First-principles data

| crystal | space group | system | functional | remark | result |
|---|---|---|---|---|---|
| BaAg3Sb2 | C2/m | (100) surface, 7.9 Å film | r2SCAN+SOC | - | calculated band gap 0.00 eV |
| Au2Cu3 | R-3m | - | r2SCAN+rVV10 | - | volume 14.6 Å³/atom |
| Fe2Al | I41/amd | (001) surface, 16.7 Å film | LDA | doubtful: it includes the strain energy of another functional's geometry | surface energy 2.13 J/m2 |
| orthorhombic GaAl4AsSb4 | Imm2 | - | HSE | - | volume 28.0 Å³/atom |
| monoclinic MgCd11Zn12S18Se6 | Cm | - | HSE | - | lattice constant a 6.963 Å; lattice constant b 12.06 Å; lattice constant c 26.75 Å |
| In2Cu2BiSb | P-4m2 | - | r²SCAN | - | energy of mixing from InCuSb and InCuBi in the F-43m structure -0.602 meV/atom |
| orthorhombic InGaSSe(100) slab | Pmn21 | 3.9 Å thick film | HSE06+D3(BJ) | - | calculated band gap 1.84 eV |
| tetragonal SrMgIn2Al | I-4m2 | Sn substitutional on Mg, 1 in every 5 substituted | r2SCAN+SOC | - | density of states within about 0.4 eV of the Fermi level 0.276 states/eV per atom |